First-principles data

Within revPBE, In4N3BrCl2 (Cm, #8) (remark: doubtful: it includes the strain energy of another functional's geometry) is found to have a mixing enthalpy with respect to Cm In4N3Cl3 and Cm In4N3Br3 of -1.947 meV/atom.